DFT results

a-Si3N4 with 4.3 NH2/nm² and 4.3 NH/nm², surface N atom (bonded to 2 H and Si, and to Si of the adsorbate; 0.9 Å below the adsorbate-free surface's top heavy atom) beside intact adsorbed SiF4, coverage 0.86 per nm²; r2SCAN on r2SCAN+rVV10 geometries (remark: one small patch, and a learned potential made the glass; the surface is metastable, as it has a lower form; at best metastable, as a reacted form is lower); ground-state Bader charge of N: -1.66 e; atoms-in-molecules (AIM) charge on N with the core vacancy present and its charge counted: -1.48 e
hydroxylated monoclinic HfO2(-111), with 2.3 terminal OH and 2.3 bridging OH per nm², N atom (in C9H17HfN2O3; bonded to 2 C and Hf, and to Hf of the surface; one of 2 alike) of the adsorbed product of the step O-Hf(C5H5)(NMe2)2* + O3 → O-Hf(NMe2)2(C5H5O3)* (earlier: HfCp(NMe2)3 binds at O-H and loses NMe2 as HNMe2), coverage 0.76 per nm²; r2SCAN on r2SCAN+rVV10 geometries (remark: the product may have lower forms); ground-state Bader charge of N: -1.31 e; atoms-in-molecules (AIM) charge on N with the core vacancy present and its charge counted: -1.21 e; change in adsorbate Bader electron population from the ground state to the core-hole state (overestimates electron transfer): 0.22
AlN(10-10) (clean surface), surface N atom (bonded to 3 Al, and to Al of the adsorbate; level with the adsorbate-free surface's top heavy atom; one of 2 alike) beside reacted AlMe3 (split into C2H6Al (on Al and N) and CH3 (on Al)), coverage 1.08 per nm²; r2SCAN on r2SCAN+rVV10 geometries (remark: other products may be lower); ground-state Bader charge of N: -2.41 e; atoms-in-molecules (AIM) charge on N with the core vacancy present and its charge counted: -1.77 e; peak-to-peak variation of the initial-state nitrogen 1s shift among like atoms: 0.23 eV
SiO2(101) (α-cristobalite, single SiOH: 4.9 nm⁻²), N atom (in C9H23HfN3; bonded to 2 C and Hf; accepting an H bond from O; one of 2 alike) of the adsorbed product of the step O-Hf(NEtMe)3* + H → O-Hf(NEtMe)2(NMeCHMe)* + H2 (earlier: Hf(NEtMe)4 binds at O-H and loses NEtMe as HNEtMe), coverage 0.61 per nm²; r2SCAN on r2SCAN+rVV10 geometries (remark: the product may have lower forms); ground-state Bader charge of N: -1.29 e; atoms-in-molecules (AIM) charge on N with the core vacancy present and its charge counted: -1.20 e; change in adsorbate Bader electron population from the ground state to the core-hole state (overestimates electron transfer): 0.15; peak-to-peak variation of the initial-state nitrogen 1s shift among like atoms: 0.35 eV